Computed values

Calculations on B1 Pd1 Pt1 (P2/m) with RPA@r²SCAN yield a configurational energy (Pmn21 ordering taken as zero) of -8.383 meV/atom.